Calculated properties

At the r2SCAN+D3(BJ) level, C3H6Cl6Si3 in P-1 (at 0.5 GPa) (remark: doubtful) shows a conduction-band effective mass of 2.54 mₑ. According to rVV10, C2H12Ga2N2 in P21/c (at 0.5 GPa) has a conduction-band effective mass of 1.15 mₑ.